Computed values

With GGA-PBEsol, we obtain for Sr2OI2 (space group Ibam) (+2% (100) biaxial strain) (remark: without LO-TO splitting) a top zone-centre optical mode of 437 cm-1.
With DFT-LDA, we obtain for Cu2InBSe4 (space group I-4) (remark: doubtful: it includes the strain energy of another functional's geometry) a heat of formation of -0.2 eV/atom.
Calculations on Sb2STeSe (space group P2/m) with HSE06+D3(BJ) (remark: doubtful: it includes the strain energy of another functional's geometry) yield a formation energy referenced to the R-3m phases of Sb2STe2 and Sb2SSe2 of 4.081 meV atom⁻¹.
With r²SCAN, we obtain for SrPbHf2O6 (strontium lead hafnium oxide) (space group Imm2) (+1% uniaxial deformation along [001]) a volume per atom of 14 A^3/atom.
With GGA-PBEsol, we obtain for intermetallic BaAu2InSn (space group I-4m2) a heat of formation of -0.6 eV/atom.
Calculations on intermetallic ZrAgAl (space group I4mm) with GGA-PBEsol yield a room-temperature resistivity of 16 μΩ·cm.
Calculations on PbBe2ZnSe4 (lead beryllium zinc selenide) (space group Pm) with HSE yield a mass per unit volume of 5.492 g/cc, an average nearest-neighbor distance ⟨dNN⟩ of 2.342 Å, an a-axis length of 6.603 Å, a unit-cell parameter b of 3.836 Å, a c lattice constant of 7.271 Å and an angle β between the conventional lattice vectors a and c of 95.33 degrees.
Calculations on ordered BaMg0.5Cd0.5Ga3 (space group C222) with PET-OMAD-S (machine-learned potential) yield a transverse wave speed cT in a polycrystalline solid of 2.070 km/s and a Debye characteristic temperature from elastic data of 240.7 K.
Calculations on WTaSi2C4 (space group P3m1) with r²SCAN yield a volume per atom of 12 A^3/atom.
Calculations on BeCdHg3S5 (beryllium cadmium mercury sulfide) (space group R3m) with GGA-PBEsol yield a volume per atom of 23 A^3/atom.
Calculations on Hf3B4 (hafnium boride) (space group Immm) with PET-OMAD-S (machine-learned potential) yield a volume per atom of 11 A^3/atom.
Calculations on SrCoO6Cl (space group P312) with HSE yield a theoretical lowest direct band-gap energy E_dir of 4.031 eV.
With DFT-LDA, we obtain for ZnIn2Se4 (zinc indium selenide) (space group P-42m) (+1% (001) biaxial strain) an E_strained − E_unstrained of 0.836 meV atom⁻¹ and an average in-plane normal stress (+ tensile, − compressive) of 0.515 GPa.
Calculations on MnFe3Ag2Al6 (space group I4mm) with r²SCAN (remark: doubtful) yield a formation energy referenced to the P4/mmm phases of Fe2AgAl3 and Mn2AgAl3 of -42.66 meV atom⁻¹, a νH of 0.243, a longitudinal wave velocity of the polycrystalline aggregate of 5.973 km/s, a transverse wave speed cT in a polycrystalline solid of 3.481 km/s and a Debye characteristic temperature from elastic data of 479.3 K.
Calculations on Cu3Au-type Ni3Sn with vdW-DF-cx yield a wavenumber of the lowest-lying optical phonon at the Brillouin zone centre (negative if imaginary) of 144.9 cm-1.
With SevenNet-0 (machine-learned potential), we obtain for ordered Ga0.6Al0.4As0.4Sb0.6 (space group R3m) a G_VRH of 19.54 GPa, a VRH Young's modulus of 51.72 GPa, a second-order elastic constant C11 of 76.46 GPa, a second-order elastic constant C12 of 36.09 GPa, a second-order elastic constant C13 of 32.23 GPa and a second-order elastic constant C33 of 84.35 GPa.
Calculations on NaMoTl2F6 (sodium molybdenum thallium fluoride) (space group Fm-3m) (-1% (111) biaxial strain) with r²SCAN yield a wavenumber of the lowest-lying optical phonon at the Brillouin zone centre (negative if imaginary) of 20.04 cm-1.
With r²SCAN+D3(BJ), we obtain for ZrTaSeTe3 (space group P3m1) an a-axis length of 3.786 Å, a c lattice constant of 13.31 Å, a mass per unit volume of 7.376 g/cc, an average nearest-neighbor distance ⟨dNN⟩ of 2.774 Å, a smallest first-neighbour distance of zirconium of 2.669 Å and a maximum first-shell bond length around zirconium of 2.891 Å.
With r²SCAN, we obtain for ordered In0.2Ga0.8P0.4Sb0.6 (space group I-4m2) a second-order elastic constant C33 of 96.74 GPa, a second-order elastic constant C44 of 43.00 GPa, a νH of 0.253, a calculated Vickers hardness (empirical relation) of 5.482 GPa, a longitudinal wave velocity of the polycrystalline aggregate of 4.609 km/s and a transverse wave speed cT in a polycrystalline solid of 2.651 km/s.
With r²SCAN, we obtain for ordered Mg0.4Hg0.2Zn0.4Te (space group I-4m2) (under 1.5 GPa pressure) (remark: without LO-TO splitting) a top zone-centre optical mode of 306 cm-1.
With r²SCAN+D3(BJ), we obtain for SrMg2As2O8 (space group R-3) a volume per atom of 12 A^3/atom.
Calculations on MgZn2S3 (magnesium zinc sulfide) (space group I-4m2) with GW (G₀W₀@r²SCAN) yield a theoretical lowest direct band-gap energy E_dir of 3.974 eV.
With r²SCAN+D3(BJ), we obtain for MgGeO3 (magnesium metagermanate) (space group P21/m) a wavenumber of the lowest-lying optical phonon at the Brillouin zone centre (negative if imaginary) of 89.14 cm-1.
Calculations on SbAsS2F2 (space group Pmn21) with SCAN+rVV10 yield a hole effective mass mh* harmonically averaged over directions of 0.893 m0.